Crystal & Symmetry & System & Functional & Remark & Result \\
\hline
Ge₂VSbTe₅ & #156 & -1.6% biaxial strain in the (0001) plane & revPBE & - & DOS near EF (about ±0.2 eV) 0.442 states/eV per atom; degree of spin polarisation around EF 90.29 %; largest atomic spin magnetic moment 2.141 Bohr magnetons \\
MoReS₄ & - & 2D slab, +0.8% biaxial strain in its plane & PW91+SOC & - & DOS near EF (about ±0.2 eV) 0.580 states/eV per atom \\
MoNbN₂ & #166 & - & PBE & - & DOS near EF (about ±0.2 eV) 0.674 states/eV per atom; mean magnitude of the group velocity on the Fermi surface 5.394 10⁵ m/s \\
Fe3Rh & Fm-3m & - & PBEsol & - & DOS near EF (about ±0.2 eV) 0.654 states/eV per atom; mean magnitude of the group velocity on the Fermi surface 2.840 10⁵ m/s; degree of spin polarisation around EF -3.84 %; largest atomic spin magnetic moment 2.790 Bohr magnetons \\
AuCuSnBi & #156 & +1% biaxial strain in the (11-20) plane & r2SCAN & - & DOS near EF (about ±0.2 eV) 0.422 states/eV per atom; mean magnitude of the group velocity on the Fermi surface 8.440 10⁵ m/s; E_strain 1.410 meV/atom; mean in-plane stress (negative in compression) 0.975 GPa \\
Sc2AlP3 & P-6m2 & at 7.5 GPa & PBEsol & - & DOS near EF (about ±0.2 eV) 0.195 states/eV per atom \\
ordered Ba₀.₅Sr₀.₅VO₃ & #187 & no spin & PBEsol & doubtful: the cell may not be fully relaxed & DOS near EF (about ±0.2 eV) 0.450 states/eV per atom; energy relative to the ferromagnetically initialized configuration -2.48 meV per V atom \\
Ge₂GaSbTe₅ & #160 & - & rev-vdW-DF2 & - & DOS near EF (about ±0.2 eV) 0.336 states/eV per atom \\
LiCdH2 & P4/mmm & at 10 GPa & PBEsol & - & DOS near EF (about ±0.2 eV) 0.151 states/eV per atom; mean magnitude of the group velocity on the Fermi surface 10.02 10⁵ m/s \\
Fe3PtPd2 & P4/mmm & - & LAK & - & DOS near EF (about ±0.2 eV) 0.592 states/eV per atom; degree of spin polarisation around EF -62.85 %; largest atomic spin magnetic moment 3.358 Bohr magnetons \\
WTiO₄ & #65 & +1% biaxial strain in the (010) plane & r2SCAN & - & DOS near EF (about ±0.2 eV) 0.646 states/eV per atom \\
OsNi2Si & Fm-3m & - & r2SCAN & - & DOS near EF (about ±0.2 eV) 0.904 states/eV per atom; mean magnitude of the group velocity on the Fermi surface 2.253 10⁵ m/s \\
ordered Ta₀.₅Nb₀.₅C & #8 & - & PBE & - & DOS near EF (about ±0.2 eV) 0.830 states/eV per atom \\
A15 Mo₃Ir & - & - & LDA & - & DOS near EF (about ±0.2 eV) 1.215 states/eV per atom \\
RuPtPdNi & Pmmm & on the lattice of FePtPdNi & r2SCAN & - & DOS near EF (about ±0.2 eV) 1.200 states/eV per atom; degree of spin polarisation around EF -39.97 %; largest atomic spin magnetic moment 1.458 Bohr magnetons \\
CsCl-type NiBe & - & - & r2SCAN & - & DOS near EF (about ±0.2 eV) 0.443 states/eV per atom; mean magnitude of the group velocity on the Fermi surface 4.262 10⁵ m/s \\